Simulation summary

* Ru3Co2Rh3 (No. 25): PBEsol distance from ruthenium to the furthest atom in its first coordination sphere 2.664 Å
* Ru3Ni3Ge2Si2 (No. 8), -0.5% biaxial strain in the (010) plane: r2SCAN distance from ruthenium to the furthest atom in its first coordination sphere 3.197 Å, ε_zz (z normal to the (010) plane) 0.498 %